trigonal La₃In₂Ga(101̄0) [P3̄m1, no. 164], 18.8 Å thin film by GGA-PBEsol -> surface energy γ 0.97 J m-2